DFT results

* In2TiF6 in #164: hybrid DFT (HSE06) calculated smallest direct gap 4.026 eV